B₂F₈Ni [C2/c] by r2SCAN+U+rVV10 → per-atom electron population of the occupied Ni(3d) states 8.1, DOS-weighted average of E − E_VBM over occupied Ni 3d states -1.40 eV, per-atom electron population of the occupied B(2p) states 0.8, DOS-weighted average of E − E_VBM over occupied B 2p states -4.96 eV, per-atom electron population of the occupied F(2p) states 5.5, DOS-weighted average of E − E_VBM over occupied F 2p states -2.77 eV
SrCa2AsN [P4/mmm] by r2SCAN meta-GGA → per-atom electron population of the occupied As(4s) states 1.8, DOS-weighted average of E − E_VBM over occupied As 4s states -9.83 eV, per-atom electron population of the occupied As(4p) states 4.9, DOS-weighted average of E − E_VBM over occupied As 4p states -1.80 eV, per-atom electron population of the occupied N(2p) states 4.9, DOS-weighted average of E − E_VBM over occupied N 2p states -1.60 eV
In2CrTiF8 [P-1] by r2SCAN+U+rVV10 → per-atom electron population of the occupied In(5s) states 1.7, DOS-weighted average of E − E_VBM over occupied In 5s states -2.14 eV, per-atom electron population of the occupied In(5p) states 0.6, DOS-weighted average of E − E_VBM over occupied In 5p states -4.47 eV, per-atom electron population of the occupied Cr(3d) states 3.9, DOS-weighted average of E − E_VBM over occupied Cr 3d states -4.00 eV
Ca₂Ge₄Pt₃Sc [P4̄m2] by r2SCAN meta-GGA → per-atom electron population of the occupied Ge(4p) states 3.1, barycentre of the filled part of the Ge 4p band referenced to the Fermi energy -3.13 eV